DFT results

Task: estimate the DFT-HSE06 result for rock-salt MgSe in Fm-3m (+4.5% biaxial strain in the (110) plane).
Answer: theoretical minimum direct energy gap 2.750 eV
As measured, unstrained MgSe (zinc blende, F-43m) has a band gap of 4.05 eV (300 K).

Q: What does DFT-HSE06 give for rhombohedral TaK3SeTe3 in R3m, no. 160 (uniaxial strain ε = +0.8% along [1-100])?
A: The theoretical minimum direct energy gap is 2.045 eV, the strain energy is -0.044 meV atom⁻¹ and the σ_uniaxial (tensile > 0) is -0.052 GPa.